Computed values

1. A15 Mo3Os(100), slab: large: RPBE adsorption energy of N by RPBE -1.70 eV, adsorption energy of O by RPBE -1.34 eV, adsorption energy of N less that of O by RPBE -0.36 eV
2. GeO2PbSr6(121) [No. 63]: RPBE adsorption energy of N by RPBE 0.30 eV
3. B4TaW3 [No. 8]: RPBE adsorption energy of N by RPBE -0.94 eV
4. Sc2Ni2In [Cmmm], (010) surface: RPBE (remark: relaxed again to a volume 8% larger than its try's) adsorption energy of N by RPBE -0.92 eV
5. CaCu4La(011) [No. 44]: RPBE adsorption energy of N by RPBE -0.90 eV, adsorption energy of N2 by RPBE -0.25 eV, adsorption energy of N less that of N2 by RPBE -0.65 eV
6. ThAu2InAl [P4/nmm], (112) surface: RPBE adsorption energy of N by RPBE -0.82 eV
7. Co4Ge(01-15) [No. 166]: RPBE adsorption energy of N by RPBE -0.46 eV, adsorption energy of O by RPBE 0.10 eV, adsorption energy of N less that of O by RPBE -0.56 eV
8. B6Fe22Ga(111) [No. 225]: RPBE adsorption energy of N by RPBE -0.56 eV
9. GeSi64(100) [No. 215]: RPBE adsorption energy of N by RPBE -0.66 eV
10. ordered ThGe0.5Si1.5(112) [No. 44]: RPBE adsorption energy of N by RPBE -1.20 eV
11. MnFe2B [Pnma], (110) surface: RPBE adsorption energy of N by RPBE -1.20 eV
12. Fe3Co [P4/mmm], (100) surface: RPBE adsorption energy of N by RPBE -0.82 eV
13. CoSi2Y(131) [No. 63]: RPBE adsorption energy of N by RPBE -0.78 eV
14. Ni2Rh3(010) [No. 11]: RPBE adsorption energy of N by RPBE -0.34 eV, adsorption energy of O by RPBE 0.48 eV, adsorption energy of N less that of O by RPBE -0.81 eV
15. Al12V(0001) [No. 176]: RPBE adsorption energy of N by RPBE -1.06 eV
16. B2TaW(111) [No. 38]: RPBE adsorption energy of N by RPBE -1.26 eV
17. AlCoSc [No. 62]: RPBE (remark: −1.03 eV on another face) adsorption energy of N by RPBE -1.38 eV
18. Bi2MgSc(10-11) [No. 164]: RPBE adsorption energy of N by RPBE -1.22 eV
19. LaRuSi(001) [No. 129]: RPBE adsorption energy of N by RPBE -0.96 eV
20. Sc2Tc3Ga [P63/mmc], (0001) surface: RPBE adsorption energy of N by RPBE -0.85 eV, adsorption energy of O by RPBE -0.90 eV, adsorption energy of N less that of O by RPBE 0.05 eV
21. AlC4Ru12Zr3(100) [No. 123]: RPBE adsorption energy of N by RPBE -1.13 eV
22. Mo6Os7Ir2N3 [Cm], (001) surface, slab: large: RPBE adsorption energy of N by RPBE -1.00 eV, adsorption energy of O by RPBE 0.23 eV, adsorption energy of N less that of O by RPBE -1.23 eV
23. In3O2Pr7(010) [No. 65]: RPBE adsorption energy of N by RPBE -0.16 eV
24. Al4Fe5Si(105) [No. 123]: RPBE adsorption energy of N by RPBE -0.16 eV